DFT results

Within DFT-r2SCAN, a two-dimensional structure of NbWS2Se2 (remark: doubtful) is found to have a workfunction of 5.91 eV.
Within DFT-PBEsol, a two-dimensional structure of Ta2NiS5 is found to have a workfunction of 5.50 eV.
A two-dimensional structure of FeS (-1.5% uniaxial strain in its plane, at right angles to a shortest lattice vector) was studied in DFT-r2SCAN, where its workfunction equals 4.89 eV.
Within DFT-PBEsol, a two-dimensional structure of CuSnO2 (+2.25% biaxial strain in its plane) (remark: doubtful) is found to have a workfunction of 5.30 eV.
A two-dimensional structure of SnSeTe (on the lattice of WSeTe) was studied in DFT-HSE06 (remark: doubtful: this k-mesh is coarse for a metal), where its workfunction equals 5.74 eV.
Within MS2, a two-dimensional structure of Ga2SeTe2 (on the lattice of Sb2SeTe2) (remark: doubtful) is found to have a workfunction of 5.49 eV.
Within DFT (LDA), a two-dimensional structure of TiSe2 is found to have a workfunction of 5.53 eV.
Within DFT-PBE, a two-dimensional structure of VPbPCl (remark: doubtful) is found to have a workfunction of 3.83 eV.
A two-dimensional structure of CoBr2 (+1.6% uniaxial strain along a shortest lattice vector) was studied in optB88-vdW, where its workfunction equals 5.94 eV.
Within DFT (LDA), a sheet of Hf2ZrSnSe8 (+0.5% biaxial strain in its plane) is found to have a workfunction of 5.88 eV.
Within DFT-PBE, a two-dimensional structure of VSSe (on the lattice of MoSSe) (remark: doubtful) is found to have a workfunction of 5.75 eV.
A sheet of Hf4S3Te3Se2 (-2% biaxial strain in its plane) was studied in DFT-HSE06 (remark: doubtful: the step to a band edge, which was taken from another method's bands, may not hold here), where its workfunction equals 5.01 eV.
A sheet of InCr2FeO4Cl4 was studied in DFT-PBEsol (remark: not the ground state), where its workfunction equals 5.98 eV.
Within DFT-PBE, a two-dimensional structure of La2O2In2Se3S (remark: doubtful) is found to have a workfunction of 6.06 eV.
A two-dimensional structure of ZrTi3Te4P2 (+1.5% biaxial strain in its plane) was studied in PW91, where its workfunction equals 4.99 eV.
A two-dimensional structure of CdSnS3 (+0.75% biaxial strain in its plane) was studied in DFT-PBEsol (remark: doubtful), where its workfunction equals 6.58 eV.
Within DFT-r2SCAN, a two-dimensional structure of Sn2WCrS8 (+3% biaxial strain in its plane) (remark: doubtful) is found to have a workfunction of 4.05 eV.
A two-dimensional structure of HfTiSe2Te2 (on the lattice of HfZrSe2Te2) was studied in DFT-r2SCAN (remark: doubtful), where its workfunction equals 5.01 eV.
Within DFT-PBEsol, a sheet of NbS2 (+1.5% uniaxial strain in its plane, at right angles to a shortest lattice vector) is found to have a workfunction of 6.10 eV.
Within PBEsol+SOC, a two-dimensional structure of ReSTe (remark: doubtful) is found to have a workfunction of 4.68 eV.
A two-dimensional structure of TiSnSe4 was studied in DFT-PBE, where its workfunction equals 5.63 eV.
A sheet of Zr2SSe2Te (-1% biaxial strain in its plane) was studied in WC (remark: doubtful), where its workfunction equals 5.12 eV.
A sheet of CuTe was studied in DFT-PBEsol, where its workfunction equals 4.40 eV.
Within DFT-PBE, a sheet of SnSSe (on the lattice of WSSe) (remark: doubtful) is found to have a workfunction of 5.43 eV.
Within DFT-PBEsol, a sheet of NaF2 (remark: doubtful) is found to have a workfunction of 6.33 eV.
A two-dimensional structure of GeSe2 was studied in DFT-PBEsol, where its workfunction equals 5.62 eV.
Within DFT-HSE06, a two-dimensional structure of AlVSe4 (-0.75% biaxial strain in its plane) (remark: doubtful: the step to a band edge, which was taken from another method's bands, may not hold here) is found to have a workfunction of 5.34 eV.
Within DFT-PBEsol, a sheet of AlVTe4 (-1.6% biaxial strain in its plane) is found to have a workfunction of 4.79 eV.
Within DFT (LDA), a two-dimensional structure of CoO2 (+3.2% uniaxial strain in its plane, at right angles to a shortest lattice vector, other dimensions held) is found to have a workfunction of 7.92 eV.
Within DFT (LDA), a two-dimensional structure of AgGaSSe (remark: doubtful) is found to have a workfunction of 5.50 eV.
Within WC, a two-dimensional structure of Ta2GeO2 is found to have a workfunction of 5.13 eV.
Within DFT-PBE, a two-dimensional structure of MoTe2 (+1.5% uniaxial strain in its plane, at right angles to a shortest lattice vector) is found to have a workfunction of 4.51 eV.